Simulation summary

Compound	Symmetry	Theory	Remark	Result
trigonal HfFe5S6	#162	AM05	not the ground state	magnetization M 0.50 μB per atom
tetragonal V2Ir3Sn	#123	vdW-DF2	-	atomic volume 16.8 Å³/atom
monoclinic CuIrS2	#11	PET-OMat-S (machine-learned potential)	-	bulk modulus K 96 GPa
zinc-blende magnesium selenide	#216	DFT-PBEsol	-	Poisson's ratio (Hill) 0.358; longitudinal sound velocity vl (polycrystalline) 4.557 km s⁻¹; aggregate shear-wave velocity VS 2.142 km s⁻¹; elastic-constant Debye temperature TD 241.8 K